Formula; Space group; Case; observed; Method; Result
ScPdP; P-62m; (10-10) slab, 11.3-Å-thick slab; -; HISS; density of states N(E) averaged over approximately EF ± 0.2 eV 0.379 states/eV per atom
Mn4IrPt3Sn4; P-43m; -; -; GGA-PBEsol; "density of states N(E) averaged over approximately EF ± 0.4 eV 0.678 states/eV per atom; spin polarization near the Fermi level -17.99 %; Hill-averaged shear modulus GH 29.75 GPa; E_VRH 82.66 GPa; highest zone-center phonon frequency of the computed cell 204.0 cm^-1; maximum local spin moment 3.620 μB"
Ta3W4; I4/mmm; (0 0 1) slab, 11.3-Å-thick slab; -; GGA-PBEsol; density of states N(E) averaged over approximately EF ± 0.2 eV 1.065 states/eV per atom
Cs2SeS2; Cmc21; -; -; GGA-PBEsol; volume per atom 33.2 A^3/atom
cubic calcium metasilicate perovskite; -; Pd-for-Si substitution, doped with 12.5% palladium; -; HSE; "computed widest DOS gap near the Fermi level EF 3.123 eV; computed energy gap between occupied and unoccupied states 2.998 eV"
TiIr4Zn2Ga; P4/mmm; -; -; SOGGA; density of states N(E) averaged over approximately EF ± 0.4 eV 0.204 states/eV per atom
La2Pd4P3; I-4m2; (100) surface, 4.2 Å film; -; HSE; computed electronic band gap 0.00 eV
GaAlSe3; R3c; -; -; HSE; computed smallest valence-to-conduction band gap at the same k-point 1.184 eV
Hf2ZrScAl6; C2; -; -; r²SCAN; "density of states N(E) averaged over approximately EF ± 0.4 eV 0.577 states/eV per atom; mixing enthalpy with respect to C2 HfZrAl3 and C2 HfScAl3 6.693 meV per atom"
Pd5AuIn2; I4/mmm; neutral Pd vacancy defect (next to 2 Au, 4 In and 6 Pd), supercell of 32 atoms; -; r²SCAN; density of states N(E) averaged over approximately EF ± 0.4 eV 0.429 states/eV per atom
barium titanium oxide (BaTiO3); P21/m; (0 0 1) slab, 18.9-Å-thick slab; bulk BaTiO3 (tetragonal, P4mm): band gap = 3.2 eV; r²SCAN; computed electronic band gap 4.18 eV
Y2Sc3InN6; C2; neutral Y-on-Sc antisite (site 1 of 3), supercell of 36 atoms; -; RS-DDH; "computed widest DOS gap near the Fermi level EF 1.606 eV; computed energy gap between occupied and unoccupied states 1.606 eV"
MgGa6Al; P4/mmm; -; -; PET-MAD-S 1.6 (machine-learned potential); "Hill-averaged shear modulus GH 9.00 GPa; E_VRH 25.50 GPa; c11 62.60 GPa; c12 48.81 GPa; c13 42.59 GPa; c33 68.80 GPa"
YAu3Ga2; P-1; neutral interstitial Ga, supercell of 24 atoms; -; HSE; density of states N(E) averaged over approximately EF ± 0.4 eV 0.275 states/eV per atom
BaCaZn; C2/m; (1 1 0) slab, 8.5-Å-thick slab; -; WC; surface energy γ 0.77 J/m2
CsRbTeF6; P3; neutral Li at an interstitial site, pure-element reservoirs, 27-atom supercell; -; r²SCAN; defect formation energy -1.07 eV